gas-phase electron–SF$_{5}$Cl collision process yielding the SF$_{4}$Cl⁺ fragment ion, a neutral F atom and 2 free electrons / PBE0-D3(BJ)//ωB97X-D3(BJ) (remark: not checked against measurements) / thermochemical threshold energy at 0 K: 13.14 eV
NO⁻ + Co DEA channel of gaseous Co(NO) / B2GP-PLYP-D3(BJ)//ωB97X-D3(BJ) (remark: not checked against measurements; the double hybrid and the other functionals disagree; a ground state's spin is unsure; lacks the spin-orbit correction) / thermochemical threshold energy at 0 K: 0.43 eV
adsorbed Ag cluster of size n = 4 on Ti(0001), non-reacted adsorption configuration / DFT (PBEsol) (remark: the same calculation in r2SCAN+rVV10 missed its lab check; a larger cell may hold a lower, longer shape; the program warned about an electronic state; the slab's magnetism may be an artefact) / energy of the heaped or upright form less the flat-lying form: 1.35 eV
zirconia (#137), Ni$_{Zr}$ defect, at the chemical-potential limit giving the lowest formation energy, Δμ(Ni) = -1.31 eV, Δμ(Zr) = -8.96 eV (elemental references) / r2SCAN with HSE06 band edges (remark: not checked against measurements) / formation energy with Fermi level at valence band top (charge -1): 4.41 eV / formation energy with Fermi level at valence band top (charge -2): 6.73 eV / formation energy with Fermi level at valence band top (charge -3): 11.56 eV / formation energy with Fermi level at valence band top (charge -4): 16.75 eV / formation energy with Fermi level in mid gap: 1.02 eV
the gas-phase dissociation TaCl2(OH) → TaCl2 + OH / PBE0-D3(BJ)//ωB97X-D3(BJ) (remark: not checked against measurements; a ground state's spin is unsure) / bond dissociation energy at 0 K: 5.25 eV
an isolated pair of neutral K and Xe atoms, lowest electronic state found, spin-unrestricted / scalar-relativistic r2SCAN / net number of unpaired spins (3.25 Å apart): 1 / net number of unpaired spins (3.5 Å apart): 1 / net number of unpaired spins (3.75 Å apart): 1
Si:Sn (Fd-3m, [Sn] = 2.3×10²⁰ cm⁻³, 0.463% of Si sites), neutral dopants on a regular lattice, r2SCAN cell of the dopant-free crystal, SOC off / TASK on r2SCAN geometries (remark: the same calculation in HSE06 missed its lab check) / calculated change in the band gap on doping (between the host-like band edges): -0.011 eV
amorphous Si$_{3}$N$_{4}$ with 4.3×10¹⁴ cm⁻² NH$_{2}$ and 4.3×10¹⁴ cm⁻² NH, reaction N-H* + Ru(C6H6)(chd) → N-Ru(C6H6)(chd·H)* (Ru(C6H6)(chd) = (benzene)(1,3-cyclohexadiene)ruthenium) at a full inhibitor layer of acetic acid (bound by AcOH + NH2* → C2H3O2* + NH3; 4.3 per nm²), A = 1.16 nm², P = 10 Pa / transition-state theory on optB88-vdW//r2SCAN+rVV10 (remark: not checked against measurements; a spectator ligand has slipped on or left its metal; its edge-sharing tetrahedra may be unusually reactive; one patch of a glass that a learned potential made; the slab has a lower form; with estimated vibrations) / Arrhenius activation energy of the reaction from the adsorbed state (250 °C): 1.90 eV / log10 of the rate constant of the reaction from the adsorbed state in s⁻¹ (250 °C): -5.1 / log10 of the reverse rate constant in s⁻¹ (250 °C): 11.9 / log10 of the forward rate per site in s⁻¹, ignoring the reverse reaction (250 °C): -10.1
fcc Cu (bottom) / fcc Ir (top) interface on (111) planes, from bottom to top, interface supercell of 13:12 surface cells, strain no more than 1.7%, close-packed rows 16° off those of the crystal before / r2SCAN meta-GGA (remark: this method missed its lab check; an idealized interface) / work of adhesion (between the lower Cu and the upper Ir): 3.39 J/m²
MgSiO$_{3}$ in the amorphous state, reaction Si-O + HF → Si-F + H-O of one molecule with one Si-O bond, at a representative 1.7 Å Si–O bond, with the attacked Si coordinated by 4 O, and the leaving O by 2 Si and 1 Mg at 110° and 111° to that bond / rev-vdW-DF2 on r2SCAN+rVV10 geometries (remark: barely checked against measurements; a learned potential made the glass; other bonds change too; probably about 0.2 eV too low, to judge by coupled cluster on molecules; the search is unsure in glasses with a metal) / transition-state energy (relative to the free gas and the empty glass): 1.49 eV / activation barrier (from the molecule's lowest state beside the bond): 0.12 eV
gaseous In(vinyl)3, name: trivinylindium / ωB97M-V//ωB97X-D3(BJ) / C 2p share of the orbital emptied by vertical ionization: 62 % / H 1s share of the orbital emptied by vertical ionization: 16 % / In 5p share of the orbital emptied by vertical ionization: 12 % / C 2s share of the orbital emptied by vertical ionization: 6 % / root-mean-square radius of the orbital emptied by vertical ionization: 2.2 Å
gallium (#64), r2SCAN-relaxed structure, a < c < b / HSE06 hybrid DFT / product ρλ of resistivity and mean free path (constant mean free path, along a): 10.3 ×10⁻¹⁶ Ω m² / product ρλ of resistivity and mean free path (constant mean free path, along b): 68.0 ×10⁻¹⁶ Ω m² / product ρλ of resistivity and mean free path (constant mean free path, along c): 23.9 ×10⁻¹⁶ Ω m² / product ρλ of resistivity and mean free path (constant mean free path, from the conductivity's mean over directions): 19.5 ×10⁻¹⁶ Ω m²
gas-phase DEA reaction PbCl$_{2}$ + e⁻ → PbCl⁻ + Cl / PBE0-D3(BJ)//ωB97X-D3(BJ) (remark: not checked against measurements) / thermochemical threshold energy at 0 K: 2.15 eV
amorphous indium gallium zinc oxide with an atomic ratio of In:Ga:Zn = 2:3:1, Ga atom (bonded to 4 O; to 5 O without the defect; 2.36 Å from the defect) at an O vacancy (charge +2; the missing O was bonded to 1 In and 2 Ga; nearest metals Ga at 2.2 Å, In at 2.3 Å, Ga at 2.4 Å, Ga at 3.4 Å and Zn at 3.5 Å) / HSE06 on r2SCAN geometries (remark: such values missed their lab check; a learned potential made the glass) / quadrupole coupling C_Q of ⁷¹Ga: 9.0 MHz
o-Hf$_{0.5}$Zr$_{0.5}$O$_{2}$(100)/a-SiO$_{2}$ heterostructure, Si atom (bonded to 4 O at 1.56 to 1.82 Å; 2.8 Å from the defect's centre; 4.6 Å into the amorphous SiO2 from the interface) at an O vacancy (charge +2; 3.3 Å into the amorphous SiO2 from the interface) in a stack / r2SCAN ΔSCF on HSE06 geometries (remark: atoms' shifts narrowly missed their lab check; one small model of the interface; the alloy is an ordered stand-in; the frozen core made Si's shifts 12% too large in test molecules) / core-level Si 2p binding-energy shift (relative to the same atom without the defect): 2.10 eV
hydroxylated α-Al2O3(0001), with 15.3 bridging OH per nm², reaction O-H* + GaEt3 → O-GaEt2* + C2H6 (first ligand exchange), 1.37 nm² cell / ωB97M-V//r2SCAN+rVV10 (remark: r2SCAN+rVV10 missed its lab check on barriers; a higher saddle may lie on the way; a lower path may exist) / activation barrier (from the adsorbed state): 1.34 eV / transition-state energy (relative to the separated reactants): 0.02 eV / reverse barrier (from the adsorbed products): 1.98 eV / overall barrier (largest rise from any state to a later one, desorption included): 1.34 eV
Cd$_{3}$In (#221), r2SCAN-optimized geometry / LAK + Boltzmann transport with a constant relaxation time (remark: the same calculation in r2SCAN missed its lab check on Hall coefficients for a constant mean free path; the lattice has imaginary phonons at 295 K in one or more functionals) / ordinary weak-field Hall coefficient at 295 K (negative if electron-like): -0.619 ×10⁻¹⁰ m³/C
perovskite SrTiO3 with 4 La for Sr and 4 Al for Ti in 8 formula units, one quasi-random cell, stress-free / DFT (PBEsol) (remark: not checked against measurements) / energy relative to 0.5 perovskite SrTiO3 + 0.5 perovskite LaAlO3: 50.0 meV per formula unit
α-cristobalite SiO$_{2}$(101) with single silanols (one OH per surface Si) at 4.9 per nm², reaction O-Hf(OMe)3* → O-HfH(OMe)2* + H2C=O (β-hydride elimination; following O-H* + Hf(OMe)4 → O-Hf(OMe)3* + MeOH; the grafted Hf is bonded to one O and one OH of the surface), 1.63 nm² surface cell / r2SCAN+rVV10 (remark: not checked against measurements) / reaction energy (to the separated products): 3.12 eV / reaction energy (to the adsorbed products, before desorption): 2.35 eV / desorption energy of the gaseous product: 0.76 eV
gas-phase dissociation Co(allyl)(CO) → Co(CO) + allyl / CCSD(T)//ωB97X-D3(BJ) (remark: not checked against measurements) / bond dissociation energy at 0 K: 2.85 eV
homogeneous gas-phase reaction in which Si(CH$_{3}$)$_{3}$(N(CH$_{3}$)$_{2}$) exchanges a ligand with SiH$_{2}$Cl$_{2}$ to yield SiCl(CH$_{3}$)$_{2}$(N(CH$_{3}$)$_{2}$) and SiH$_{2}$ClCH$_{3}$ / PBE0-D3(BJ)//ωB97X-D3(BJ) (remark: not checked against measurements) / reaction enthalpy at 298 K: -35.9 kJ/mol
gas-phase dissociative electron attachment e⁻ + GaEt2 → GaEt + C2H5⁻ / B2GP-PLYP-D3(BJ)//ωB97X-D3(BJ) (remark: not checked against measurements) / thermochemical threshold energy at 0 K: 1.57 eV
melt-quenched amorphous InGaZnO$_{4}$ (quench rate 3 K/ps), In atom (bonded to 5 O at 2.08 to 2.19 Å), quenched sample no. 2, free of defects / r2SCAN meta-GGA (remark: such values missed their lab check, which had only other elements; a learned potential made the glass) / quadrupole coupling C_Q of ¹¹⁵In: -139 MHz / field-gradient asymmetry η: 0.81
gaseous BeCl⁻, singlet, anion of: beryllium monochloride / ωB97X-D3(BJ) / Be-Cl distance: 1.954 Å